When the (40-1) face of copper magnesium scandium selenide CuMg2ScSe4 in #8 is calculated with r2SCAN, the surface formation energy is 0.46 J/m^2.

When Mg6Sn10IrSbO30 in #8 is calculated with HSE06, the E_f is -1.84 eV/atom.

We ran r2SCAN on the (10-11) face of intermetallic CoNi3 in #166 and found that its E_vac − EF is 4.70 eV.

We ran r2SCAN on the lithium beryllium gallium arsenide LiBeGaAs2 in #115 and found that its mean atomic volume is 17.7 Å³/atom.

When the (30-2) surface of AsSBr in P21/c is calculated with r2SCAN+rVV10, the surface formation energy is 0.19 J/m^2.

When the lithium calcium arsenide LiCaAs in #62 is calculated with r2SCAN+rVV10, the E_f is -1.24 eV/atom.

We ran r2SCAN on Ca6RuPd2 in P-62m and found that its E_f is -0.28 eV/atom.

We ran HSE06 on the lithium platinum molybdenum oxide Li12PtMo5O24 in #1 and found that its net spin moment is 0.00 μB per atom.